DFT results

According to SevenNet-l3i5 (machine-learned potential), TaPd (P4/mmm) has a G_Hill of 45.21 GPa, a Hill Young's modulus EH of 126.4 GPa, a single-crystal elastic constant C11 of 248.4 GPa, a single-crystal elastic constant C12 of 170.4 GPa, a single-crystal elastic constant C13 of 185.4 GPa and a single-crystal elastic constant C33 of 283.6 GPa.
According to Stillinger-Weber (force field), Hg4ZnS4Se (R3m) has a G_Hill of 25.95 GPa, a Hill Young's modulus EH of 69.26 GPa, a single-crystal elastic constant C11 of 108.0 GPa, a single-crystal elastic constant C12 of 52.63 GPa, a single-crystal elastic constant C13 of 48.93 GPa and a single-crystal elastic constant C33 of 111.5 GPa.